First-principles data

[rev-vdW-DF2] reaction Mo((CH3)3CN)2(N(CH3)2)2* → Mo((CH3)3CN)2(N(CH3)2)* + N(CH3)2* on Mo(110) precovered with 1.1 (CH3)3CN per nm², A = 1.75 nm² (remark: this method missed its lab check on clean surfaces' barriers; the barrier may be far too high, as the top wasn't joined to the reactant; no saddle, as the path falls straight to the products): maximum energy along the proposed reaction path, relative to the gas-phase reactant = -3.86 eV
[r²SCAN+rVV10//rev-vdW-DF2] reaction SiI3N(C(CH3)(NCH3))(CH3)* → SiI2N(C(CH3)(NCH3))(CH3)* + I* on Sc/Si-terminated ScSi(010) (axes c < a < b) (remark: the same calculation in rev-vdW-DF2 missed its lab check; it probably has a faster way to split; no saddle, as the path falls straight to the products; a reactant or product has no intact minimum; further bonds break past the saddle): maximum energy along the proposed reaction path, relative to the gas-phase reactant = -2.23 eV